M-samarium tantalate, (010) facet, against: SiC / band alignment (HSE06, as a correction to r2SCAN) (remark: 4f levels left out) / barrier for electrons from cubic SiC by HSE06: 1.67 eV / barrier for holes from cubic SiC by HSE06: 1.78 eV / limiting barrier from cubic SiC by HSE06 at the most stable face: 1.67 eV
CuF3 (copper(III) fluoride) (space group Fd-3m) / r2SCAN+U / shear modulus: 41 GPa / Young's modulus: 102 GPa
K2PbO2 (potassium plumbite) (space group P-1) / HSE / calculated least direct gap: 2.73 eV / calculated band gap with spin-orbit coupling: 2.72 eV
BeO (space group F-43m), interstitial Na / r2SCAN, against HSE06's band edges / defect's donor level, below the conduction-band bottom: 1.39 eV / defect's acceptor level, above the valence-band top: 7.63 eV / defect's deepest level, from the nearer band edge: 1.39 eV